Computed values

Sr3IrC3P2N [Pm] | GGA-PBEsol | VRH shear modulus G 17.41 GPa | VRH-averaged elastic modulus E 44.27 GPa | ν_VRH 0.272 | isotropic aggregate V_P 3.478 km s⁻¹ | transverse acoustic velocity v_T in polycrystalline form 1.948 km s⁻¹
orthorhombic Ca₃LuNP₂ [Immm] | GGA-PBEsol | VRH shear modulus G 53.18 GPa | VRH-averaged elastic modulus E 128.9 GPa | ν_VRH 0.212 | isotropic aggregate V_P 5.906 km s⁻¹ | transverse acoustic velocity v_T in polycrystalline form 3.570 km s⁻¹
monoclinic Al₂B₂PAs₃ [Cm] | PET-OMat-S (machine-learned potential) | VRH shear modulus G 55.71 GPa | VRH-averaged elastic modulus E 139.4 GPa | ν_VRH 0.251 | hardness (Vickers, empirical estimate) 8.413 GPa | isotropic aggregate V_P 6.600 km s⁻¹ | transverse acoustic velocity v_T in polycrystalline form 3.804 km s⁻¹
trigonal SnGe₂O₆ [P3̄1m] | rigid-ion Morse (force field) | VRH shear modulus G 136.6 GPa | VRH-averaged elastic modulus E 344.0 GPa | elastic modulus C11 454.5 GPa | elastic modulus C12 163.6 GPa | elastic modulus C13 142.8 GPa | elastic modulus C33 353.9 GPa
Sr2Ca3Pt2 [C2/m] | PET-OMat-S (machine-learned potential) | VRH shear modulus G 14.15 GPa | VRH-averaged elastic modulus E 36.18 GPa | ν_VRH 0.278 | isotropic aggregate V_P 2.991 km s⁻¹ | transverse acoustic velocity v_T in polycrystalline form 1.659 km s⁻¹ | elastic-constant Debye temperature T_D 174.0 K
VRh8 [I4/mmm] | GFN1-xTB (tight binding) | VRH shear modulus G 106.1 GPa | VRH-averaged elastic modulus E 268.4 GPa | elastic modulus C11 331.8 GPa | elastic modulus C12 98.64 GPa | elastic modulus C13 137.4 GPa | elastic modulus C33 303.3 GPa
monoclinic Co₃Ag₄Cu [P2/m] | EAM (force field) | VRH shear modulus G 44.01 GPa | VRH-averaged elastic modulus E 119.6 GPa | ν_VRH 0.359 | isotropic aggregate V_P 4.546 km s⁻¹ | transverse acoustic velocity v_T in polycrystalline form 2.134 km s⁻¹ | elastic-constant Debye temperature T_D 293.7 K
tetragonal BaCu₂P₂ [I4/mmm] | PET-OMat-S (machine-learned potential) | VRH shear modulus G 34.13 GPa | VRH-averaged elastic modulus E 87.05 GPa | elastic modulus C11 135.3 GPa | elastic modulus C12 29.18 GPa | elastic modulus C13 49.00 GPa | elastic modulus C33 72.27 GPa
hexagonal KLuO₂ [P6₃/mmc], at 10 GPa | GGA-PBEsol | VRH shear modulus G 72.37 GPa | VRH-averaged elastic modulus E 184.5 GPa | elastic modulus C11 260.6 GPa | elastic modulus C12 91.64 GPa | elastic modulus C13 76.47 GPa
orthorhombic PbHg₃S₂Se₂ [Fmm2] | PET-OMat-S (machine-learned potential) | VRH shear modulus G 6.99 GPa | VRH-averaged elastic modulus E 19.83 GPa | ν_VRH 0.417 | isotropic aggregate V_P 2.670 km s⁻¹ | transverse acoustic velocity v_T in polycrystalline form 1.006 km s⁻¹ | elastic-constant Debye temperature T_D 108.2 K
LaPd3Ni2 [P6/mmm] | MACE-MPA-0 (machine-learned potential) | VRH shear modulus G 50.94 GPa | VRH-averaged elastic modulus E 133.7 GPa | elastic modulus C11 170.9 GPa | elastic modulus C12 85.81 GPa | elastic modulus C13 85.02 GPa | elastic modulus C33 226.5 GPa
Li2SiTe3 [Imm2] | HSE (remark: doubtful: the cell is unstable against strain in DFT) | VRH shear modulus G 8.92 GPa | VRH-averaged elastic modulus E 23.96 GPa | ν_VRH 0.343 | isotropic aggregate V_P 3.050 km s⁻¹ | transverse acoustic velocity v_T in polycrystalline form 1.491 km s⁻¹ | elastic-constant Debye temperature T_D 161.7 K
tetragonal Fe₄MnPd₂Ni [P4/mmm] | MACE-MPA-0 (machine-learned potential) | VRH shear modulus G 62.91 GPa | VRH-averaged elastic modulus E 164.2 GPa | elastic modulus C11 244.2 GPa | elastic modulus C12 58.25 GPa | elastic modulus C13 113.8 GPa | elastic modulus C33 202.7 GPa
orthorhombic InAlBP₃ [Imm2] | MACE-MPA-0 (machine-learned potential) | VRH shear modulus G 32.65 GPa | VRH-averaged elastic modulus E 86.57 GPa | ν_VRH 0.326 | hardness (Vickers, empirical estimate) 4.930 GPa | isotropic aggregate V_P 5.964 km s⁻¹ | transverse acoustic velocity v_T in polycrystalline form 3.033 km s⁻¹
cubic Rb₂SeI₆ [Fm3̄m] | PET-MAD-S 1.6 (machine-learned potential) | VRH shear modulus G 5.93 GPa | VRH-averaged elastic modulus E 15.12 GPa | elastic modulus C11 16.83 GPa | elastic modulus C12 8.37 GPa | elastic modulus C44 7.44 GPa | ν_VRH 0.275
trigonal Mg₃Cd₂ZnSe₆ [P3m1] | PET-OMat-S (machine-learned potential) | VRH shear modulus G 16.69 GPa | VRH-averaged elastic modulus E 44.66 GPa | elastic modulus C11 68.86 GPa | elastic modulus C12 36.83 GPa | elastic modulus C13 31.44 GPa | elastic modulus C33 76.54 GPa
BaSrSnO4 [Cmcm] | rigid-ion Morse (force field) | VRH shear modulus G 52.14 GPa | VRH-averaged elastic modulus E 134.1 GPa | ν_VRH 0.286 | isotropic aggregate V_P 5.317 km s⁻¹ | transverse acoustic velocity v_T in polycrystalline form 2.911 km s⁻¹ | elastic-constant Debye temperature T_D 385.8 K
Ga2BP2As [I-4m2], on the lattice of Al2BP2As | GGA-PBEsol | VRH shear modulus G 60.40 GPa | VRH-averaged elastic modulus E 148.7 GPa | elastic modulus C11 181.5 GPa | elastic modulus C12 31.44 GPa | elastic modulus C13 57.65 GPa
orthorhombic ordered GdCuAl₀.₅Ga₂.₅ [Amm2] | PET-OMat-S (machine-learned potential) | VRH shear modulus G 40.36 GPa | VRH-averaged elastic modulus E 103.0 GPa | ν_VRH 0.276 | isotropic aggregate V_P 4.213 km s⁻¹ | transverse acoustic velocity v_T in polycrystalline form 2.342 km s⁻¹ | elastic-constant Debye temperature T_D 293.9 K
trigonal Al₂WO₆ [P3̄1m] | PET-OMat-S+D3(BJ) (machine-learned potential) | VRH shear modulus G 168.9 GPa | VRH-averaged elastic modulus E 412.5 GPa | elastic modulus C11 446.6 GPa | elastic modulus C12 138.8 GPa | elastic modulus C13 159.2 GPa | elastic modulus C33 413.5 GPa
Ta4V6PbSi [P-3m1] | PET-OMat-S (machine-learned potential) | VRH shear modulus G 68.22 GPa | VRH-averaged elastic modulus E 181.5 GPa | elastic modulus C11 256.6 GPa | elastic modulus C12 126.7 GPa | elastic modulus C13 137.8 GPa | elastic modulus C33 294.0 GPa
C4Cl3CoO4Pb [R3] | LDA+U | VRH shear modulus G 5.47 GPa | VRH-averaged elastic modulus E 14.71 GPa | elastic modulus C11 22.88 GPa | elastic modulus C12 12.47 GPa | elastic modulus C13 10.05 GPa
orthorhombic Ta₆W₅Co [Immm] | MACE-MPA-0 (machine-learned potential) | VRH shear modulus G 104.9 GPa | VRH-averaged elastic modulus E 280.6 GPa | ν_VRH 0.337 | isotropic aggregate V_P 4.990 km s⁻¹ | transverse acoustic velocity v_T in polycrystalline form 2.474 km s⁻¹ | elastic-constant Debye temperature T_D 323.7 K
Pb2CdSnS4 [Cmmm] | PET-MAD-S 1.6 (machine-learned potential) | VRH shear modulus G 27.03 GPa | VRH-averaged elastic modulus E 70.43 GPa | ν_VRH 0.303 | isotropic aggregate V_P 3.835 km s⁻¹ | transverse acoustic velocity v_T in polycrystalline form 2.040 km s⁻¹ | elastic-constant Debye temperature T_D 232.9 K